HISS predicts that oxygen interstitial (O_i) in a-In-Ga-Zn-O with In:Ga:Zn = 1:3:2 (where the defect of charge 0 is a peroxide species, first O coordinated to Ga at 1.88 Å and Zn at 2.05 Å, second to Zn at 2.13 Å and In at 2.21 Å) (remark: a learned potential made the glass; not checked against measurements, and a related check on crystals missed; one site in one model; includes a lasting rearrangement of the glass) has a charge-state transition level (0/-2) under the CBM of 1.59 eV and a charge-state transition level (0/-2) referenced to the VBM of 2.18 eV.
HSE06 predicts that interstitial Al in α-Al2O3 [R-3c] (net spin 0 μB at charge +1 and 1 μB at charge 0, in a metastable form at charge +1) (remark: a lower electronic state was found; such values missed their lab check) has a Franck–Condon shift dFC in charge state +1, from the geometry of charge state 0 of 2.33 eV, a Huang–Rhys factor in charge state +1, starting from the geometry of charge state 0 of 41, an effective vibrational quantum ħΩ at charge +1 along the generalized coordinate Q between charge states +1 and 0 of 52 meV, an effective vibrational quantum ħΩ at charge 0 along the generalized coordinate Q between charge states +1 and 0 of 54 meV and a luminescence band width at 0 K for capture of a hole by the defect with charge 0 of 0.71 eV.
r2SCAN+rVV10 on rev-vdW-DF2 geometries gives an ordered monolayer of the aminosilane C14H16F17NSi (O-H* + R-SiMe2(NMe2) → O-SiMe2R* + HNMe2, R = 1H,1H,2H,2H-perfluorodecyl) on α-quartz SiO2(10-10) with 7.6 vicinal silanols per nm² (2.55 molecules/nm², 2 per cell) (remark: not checked against measurements) a monolayer formation energy per molecule from the uncoated substrate and the vapor (negative values favorable) of -1.37 eV.
r2SCAN gives Mg substituting for Co at the coincidence interface of Si-terminated CoSi2(111) with N-terminated WC-type TaN(0001) (substituting on the most open Co site, one solute atom per 0.86 nm², matched at 7:12 surface cells, rotated by 10.9°, TaN strained by -2.2% and -2.2%) (remark: not checked against measurements; an idealized interface, with no sites tried inside the TaN; may depend strongly on the coverage; a lower structure may exist; the clean interface may be only metastable; the solute relaxes over 1 Å off that site) a segregation energy from its most stable form, off the lattice sites beside an empty Co site, in bulk CoSi2 (negative if bound) of -3.16 eV.
r2SCAN+rVV10 predicts that the reaction Ti-O + H2 → Ti-H + H-O of one molecule with one Ti-O bond in SrTiO3 glass (at one 1.74 Å bond picked as typical, with the attacked Ti bonded to 5 O, and the leaving O to 1 Ti and 3 Sr at angles of 111°, 127° and 142° to the bond, at the transition state) (remark: a learned potential made the glass; other bonds change too; reducing the cations instead may be far more favourable; the attacked bond doesn't fully break) has a wavenumber of the imaginary mode with the remaining glass immobilised of 949 cm⁻¹, an internuclear distance r between the attacked titanium and the leaving oxygen of 1.88 Å, a distance of the molecule's attacking hydrogen atom from the attacked titanium atom of 2.07 Å, a distance between the molecule's attacking and transferred hydrogen atoms of 1.07 Å and a distance of the transferred hydrogen atom from the leaving oxygen atom of 1.18 Å.
rev-vdW-DF2//r2SCAN+rVV10 predicts that the reaction SiH3(NiPr2) → SiH3* + NiPr2* (dissociative adsorption) on bare TiN film surface, (100) orientation (surface cell area 1.16 nm²) (remark: not checked against measurements) has an energy of the product at the best site found, relative to the separated reactants of -0.95 eV.
r2SCAN+rVV10 on rev-vdW-DF2 geometries predicts that an ordered monolayer of the carboxylic acid C13H10O2 (R-COOH → RCOO* + H*, R = biphenyl-4-yl, H* on a surface anion) on clean wz-ZnO(10-10) surface (3.98 molecules/nm², 2 per cell) (remark: this kind of calculation missed its lab check; such changes were mostly too negative) has a work function change upon coating (vacuum level shift, no band bending) of -1.24 eV.
PBEsol ΔSCF on r2SCAN geometries gives the Cu–Sn complex (Cu_Ga–Sn_Ga) in zinc-blende gallium monoarsenide (charge -1, atom: As with 1 Cu at 2.35 Å, 2 Ga at 2.44 Å and 1 Sn at 2.58 Å, 2.3 Å from the defect) (remark: such values missed their lab check; one k-point can split like atoms by about 0.3 eV) an As 3d core-level binding energy shift from the defect-free crystal of -0.33 eV.